At the hybrid DFT (HSE06) level, VAlO4 (P-1) shows a computed band gap of 4.7 eV.